{"compound": "La-Ag-Cd compound La₂AgCd₃", "space_group": "No. 187", "method": "HISS+SOC", "density of states within about 0.2 eV of the Fermi level [states/eV per atom]": 0.573}
{"compound": "V-Al compound V₃Al", "space_group": "No. 65", "method": "LDA (VWN)", "density of states within about 0.2 eV of the Fermi level [states/eV per atom]": 1.244, "mean Fermi velocity [10⁵ m/s]": 2.729}
{"compound": "Ba-Pd-Al compound BaPd₂Al", "space_group": "No. 194", "method": "r²SCAN", "density of states within about 0.2 eV of the Fermi level [states/eV per atom]": 0.440}
{"compound": "Y₂AlSi₂ (yttrium aluminum silicide)", "space_group": "No. 71", "system": "+1% biaxial strain in the (001) plane, other dimensions held", "method": "r²SCAN", "density of states within about 0.2 eV of the Fermi level [states/eV per atom]": 0.462, "energy relative to the unstrained cell [meV/atom]": 2.635, "mean in-plane stress, positive in tension [GPa]": 2.028}